Calculated properties

Mn3Co2Ni7 (P2/m) by MACE-MPA-0 (machine-learned potential) => E_f -0.1 eV/atom
NbPdS6Ta, neutral S vacancy (site 5 of 6) in a sheet, 27-atom cell by DFT (PBE) => density of states within about 0.4 eV of the Fermi energy 0.264 states/eV per atom